DFT results

r2SCAN meta-GGA gives KMgNiO6I in P312, #149 (remark: doubtful) a formation energy of -1.5 eV per atom.
PBEsol+D3 gives InBiSb2Se2Te4 in Pm, #6 (remark: doubtful: it includes the strain energy of another functional's geometry) a formation energy of -0.2 eV per atom.
r2SCAN meta-GGA gives B19 MoIr a formation energy of -0.3 eV per atom.
MACE-MPA-0 (machine-learned potential) predicts that Cd2Ti3O8 in R-3m, #166 has a formation energy of -2.5 eV per atom.
PET-OMat-S+D3(BJ) (machine-learned potential) gives Hf2SSe3 in P-3m1, #164 a formation energy of -1.4 eV per atom.
GGA-PBE predicts that ZnGeO3 in Cm (remark: doubtful: it includes the strain energy of another functional's geometry) has a formation energy of -1.4 eV per atom.
SCAN gives BaCa2NSb in P4/mmm, #123 a formation energy of -1.1 eV per atom.
GGA-PBE predicts that ilmenite-type cadmium metastannate (remark: doubtful: it includes the strain energy of another functional's geometry) has a formation energy of -1.3 eV per atom.